Computed values

| compound | space group | functional | remark | length of lattice vector c [Å] |
|---|---|---|---|---|
| Cu3CsS2 | P-3m1 | r2SCAN meta-GGA | doubtful: two programs disagree under PBEsol | 6.695 |